First-principles data

[r2SCAN+rVV10] In₂PAs in R3m, +2.4% biaxial strain parallel to (0001), zero out-of-plane strain (remark: doubtful: it includes the strain energy of another functional's geometry): energy relative to the unstrained cell = 33.93 meV/atom
[PET-OMat-S (machine-learned potential)] L12 Pt₃Ga, +1.5% axial strain in the [111] direction: energy relative to the unstrained cell = 2.373 meV/atom, uniaxial stress, positive in tension = 3.256 GPa
[DFT-PBEsol] cubic antiperovskite Ca₃SbN, uniaxial strain ∥ [110]: +2%, transverse dimensions constant: energy relative to the unstrained cell = 3.537 meV/atom, uniaxial stress, positive in tension = 2.507 GPa
[DFT-PBE] SnGe₃HfSiN₈ in Pm, +1.5% axial strain in the [100] direction: energy relative to the unstrained cell = 1.084 meV/atom, uniaxial stress, positive in tension = 1.785 GPa
[DFT (LDA)] PbGePBr in Pmn2₁, biaxial ε∥ = -2%, (010) plane: energy relative to the unstrained cell = 5.590 meV/atom, mean in-plane stress, positive in tension = -1.920 GPa
[DFT-r2SCAN] anti-CdCl2-type Cs₂O, biaxial ε∥ = +1.2%, (0001) plane: energy relative to the unstrained cell = 0.769 meV/atom, mean in-plane stress, positive in tension = 0.297 GPa
[SevenNet-l3i5 (machine-learned potential)] Mg5ZnO6 in C2/m, +1.5% biaxial strain in the (010) plane: energy relative to the unstrained cell = 4.238 meV/atom, mean in-plane stress, positive in tension = 4.591 GPa
[MACE-MPA-0 (machine-learned potential)] VMnZn₆ in P4/mmm, biaxial ε∥ = -2.4%, (001) plane: energy relative to the unstrained cell = 7.527 meV/atom, mean in-plane stress, positive in tension = -3.727 GPa
[DFT (LDA)] ReCl6 in R-3, -1% uniaxial strain along [0001] (remark: doubtful): energy relative to the unstrained cell = 0.375 meV/atom, uniaxial stress, positive in tension = -0.575 GPa
[SevenNet-l3i5 (machine-learned potential)] Sc₃AlN₄ in Pm, biaxial ε∥ = -1%, (010) plane: energy relative to the unstrained cell = 1.190 meV/atom, mean in-plane stress, positive in tension = -1.479 GPa
[SevenNet-l3i5 (machine-learned potential)] Ti₁₂BCSi₄ in P-62m, +1.6% biaxial strain parallel to (0001), zero out-of-plane strain: energy relative to the unstrained cell = 8.021 meV/atom, mean in-plane stress, positive in tension = 5.298 GPa
[PET-OMAD-S (machine-learned potential)] Hf₃Al₃C₅ in P6₃/mmc, biaxial ε∥ = -0.5%, (0001) plane: energy relative to the unstrained cell = 0.879 meV/atom, mean in-plane stress, positive in tension = -2.411 GPa
[MEAM (force field)] Fe4CoNi3 in P4mm, +2.4% biaxial strain in the (100) plane, other dimensions held: energy relative to the unstrained cell = 16.16 meV/atom, mean in-plane stress, positive in tension = 8.847 GPa
[DFT (LDA)] Pb₄SSeTe₂ in C2/m, +1.5% axial strain in the [100] direction: energy relative to the unstrained cell = 0.952 meV/atom, uniaxial stress, positive in tension = 0.719 GPa
[DFT-PBE] baddeleyite (ZrO₂), biaxial ε∥ = +1.6%, (100) plane: energy relative to the unstrained cell = 6.366 meV/atom, mean in-plane stress, positive in tension = 5.421 GPa
[DFT-PBE] Cs2SnBr2I4 in Imm2, +1.6% uniaxial strain along [001], other dimensions held: energy relative to the unstrained cell = 0.368 meV/atom, uniaxial stress, positive in tension = 0.176 GPa
[GFN1-xTB (tight binding)] SiGe in R3m, biaxial ε∥ = +1.6%, (0001) plane: energy relative to the unstrained cell = 5.517 meV/atom, mean in-plane stress, positive in tension = 2.329 GPa
[CHGNet 0.3.0 (machine-learned potential)] Ti₃VO₈ in Immm, uniaxial strain ∥ [010]: +1%, transverse dimensions constant: energy relative to the unstrained cell = 1.184 meV/atom, uniaxial stress, positive in tension = 3.425 GPa
[PET-MAD-S 1.6 (machine-learned potential)] pyrochlore Y₂Ge₂O₇ in Fd-3m, +2.4% axial strain in the [111] direction: energy relative to the unstrained cell = 5.777 meV/atom, uniaxial stress, positive in tension = 6.831 GPa
[ADP (force field)] α-Zr in P63/mmc, -3.6% biaxial strain in the (0001) plane, other dimensions held: energy relative to the unstrained cell = 48.40 meV/atom, mean in-plane stress, positive in tension = -9.101 GPa
[DFT-PBE] HfZrO4 in P-4m2, +3% biaxial strain in the (001) plane: energy relative to the unstrained cell = 32.51 meV/atom, mean in-plane stress, positive in tension = 14.90 GPa
[MACE-MPA-0 (machine-learned potential)] CePbGa2O6 in R32, -0.75% uniaxial strain along [0001]: energy relative to the unstrained cell = 0.464 meV/atom, uniaxial stress, positive in tension = -1.624 GPa
[DFT-PBEsol] zinc-blende GaBi in F-43m, +1.6% axial strain in the [001] direction: energy relative to the unstrained cell = 0.880 meV/atom, uniaxial stress, positive in tension = 0.591 GPa
[vdW-DF-C09] Sr2TiSnO6 in I4/m, +1% uniaxial strain along [110]: energy relative to the unstrained cell = 0.995 meV/atom, uniaxial stress, positive in tension = 2.486 GPa
[DFT-r2SCAN] RbFeF₄ in P4/mmm, biaxial ε∥ = +1%, (001) plane: energy relative to the unstrained cell = 1.591 meV/atom, mean in-plane stress, positive in tension = 1.544 GPa
[SevenNet-l3i5 (machine-learned potential)] Bi2Os2O7 in Fd-3m, +0.75% biaxial strain in the (001) plane: energy relative to the unstrained cell = 1.036 meV/atom, mean in-plane stress, positive in tension = 1.710 GPa
[rigid-ion Morse (force field)] Ruddlesden-Popper Ba2SnO4 in I4/mmm, -3% biaxial strain in the (110) plane: energy relative to the unstrained cell = 21.68 meV/atom, mean in-plane stress, positive in tension = -7.484 GPa
[PET-MAD-S 1.6 (machine-learned potential)] W2MoO9 in P-3m1, +1.5% biaxial strain in the (0001) plane, other dimensions held: energy relative to the unstrained cell = 8.613 meV/atom, mean in-plane stress, positive in tension = 6.624 GPa
[PET-MAD-S 1.6 (machine-learned potential)] alpha-Ge₃N₄, biaxial ε∥ = +4.5%, (0001) plane: energy relative to the unstrained cell = 54.04 meV/atom, mean in-plane stress, positive in tension = 14.79 GPa
[r2SCAN+D3(BJ)] Al₂NP in P3m1, +2.25% shear deformation between [0001] and [1-100]: energy relative to the unstrained cell = 1.313 meV/atom, shear stress = 1.262 GPa
[vdW-DF2] PbSnSeTe in P4/mmm, biaxial ε∥ = -2%, (001) plane: energy relative to the unstrained cell = 9.055 meV/atom, mean in-plane stress, positive in tension = -2.139 GPa
[PET-OMat-S (machine-learned potential)] CsCl-type NiMn, +1.5% shear deformation between [001] and [110]: energy relative to the unstrained cell = 0.842 meV/atom, shear stress = 1.466 GPa